Calculated properties

We ran HSE on As_Au in Nb₃Au₂ [I4/mmm] (sublattice concentration 1/10) and found that its substitution energy E_sub is -0.14 eV.

When Ge_Al in AlNbO₄ (aluminum orthoniobate) [I4₁md] (sublattice concentration 1/6) is calculated with r2SCAN+rVV10 (remark: doubtful: it includes the strain energy of another functional's geometry), the substitution energy E_sub is 4.78 eV.

When Nb_Ta in 2Ha-tantalum(IV) selenide (sublattice concentration 1/8) is calculated with rVV10, the substitution energy E_sub is -0.23 eV.

We ran HSE on Au_Ag (10-fold site) in CaAg₆Ga₄ [P6̄m2] (sublattice concentration 1/18) (remark: doubtful: it includes the strain energy of another functional's geometry) and found that its substitution energy E_sub is -0.54 eV.

When S substituting for P (next to 3 Hf and 3 Zr) in HfZr3Sb2P2 [P3m1] (1 in 8) is calculated with r2SCAN+SOC (remark: doubtful: it includes the strain energy of another functional's geometry), the substitution energy E_sub is -0.11 eV.

When As_P (site 2 of 2) in CaP (calcium monophosphide) [P6̄2m] (sublattice concentration 1/36) is calculated with HSE, the substitution energy E_sub is 0.02 eV.

We ran PET-MAD-S 1.6 (machine-learned potential) on S_Te in Ti₅Te₄ [I4/m] (sublattice concentration 1/12) and found that its substitution energy E_sub is -1.20 eV.

We ran r²SCAN on P_S (4-fold site) in Rh₃S₈ [R3̄] (sublattice concentration 1/24) and found that its substitution energy E_sub is -1.14 eV.

When C substituting for S in GeS2 [P42/nmc] (1 in 16) is calculated with PBEsol+D3 (remark: doubtful: it includes the strain energy of another functional's geometry), the substitution energy E_sub is 5.05 eV.

We ran PET-OMat-S (machine-learned potential) on Ag_Rh in Mg₃Rh₂PdIn₃ [P6̄2m] (sublattice concentration 1/6) and found that its substitution energy E_sub is 0.74 eV.

When Au_Ir in YTiNbIr₂ [I4̄m2] (sublattice concentration 1/10) is calculated with GGA-PBEsol, the substitution energy E_sub is 1.18 eV.

When Sn_In in MgZr₄InC₂ [P6̄m2] (sublattice concentration 1/4) is calculated with r²SCAN, the substitution energy E_sub is -0.39 eV.

We ran OFR2 on Ti substituting for Zr in 1T-ZrTe2 [P-3m1] (1 in 9) (remark: doubtful: it includes the strain energy of another functional's geometry) and found that its substitution energy E_sub is 0.73 eV.

We ran mBEEF on Au_Ag in Ru₆CoAg [P4/mmm] (sublattice concentration 1/4) (remark: doubtful: it includes the strain energy of another functional's geometry) and found that its substitution energy E_sub is -1.03 eV.

We ran N12 on As substituting for Si in LaCu2GeSi [I4mm] (1 in 5) (remark: doubtful: it includes the strain energy of another functional's geometry) and found that its substitution energy E_sub is -0.07 eV.

We ran r2SCAN+D3(BJ) on Sb_Nb in Ta₂NbMoSe₈ [P6̄m2] (sublattice concentration 1/4) (remark: doubtful: the cells may differ in a second way, such as a distortion that only some of them made, so their differences needn't come from the stated change) and found that its substitution energy E_sub is 3.98 eV.

We ran LDA on Pd_Ni in Ti₄Pt₃NiGe₄ [R3m] (sublattice concentration 1/4) (remark: doubtful: it includes the strain energy of another functional's geometry) and found that its substitution energy E_sub is 0.01 eV.

We ran GGA-PBEsol on Ag substituting for Ta in Ta2AlC MAX phase [P63/mmc] (1 in 16) and found that its substitution energy E_sub is 3.32 eV.

We ran r²SCAN on Cl substituting for C in Ni6In2C [P4/mmm] (1 in 4) and found that its substitution energy E_sub is 1.49 eV.

We ran SevenNet-0 (machine-learned potential) on La substituting for Y in CaYPd4Al2 [P-6m2] (1 in 4) and found that its substitution energy E_sub is 0.27 eV.

When Sb_Ti in HfTiS₂Se₂ [P2/m] (sublattice concentration 1/4) is calculated with MACE-MPA-0 (machine-learned potential) (remark: doubtful: it includes the strain energy of another functional's geometry), the substitution energy E_sub is 3.52 eV.

We ran PET-OMat-S (machine-learned potential) on Pd_Ir in TiFeIrGa [F4̄3m] (sublattice concentration 1/8) and found that its substitution energy E_sub is 0.57 eV.

When Sn_As in Ga₄P₂AsSb [P222₁] (sublattice concentration 1/4) is calculated with GGA-PBEsol, the substitution energy E_sub is 1.55 eV.

We ran LDA on Sn_Si in Ag₂SiS₃ [Cmc2₁] (sublattice concentration 1/6) (remark: doubtful: it includes the strain energy of another functional's geometry) and found that its substitution energy E_sub is 0.98 eV.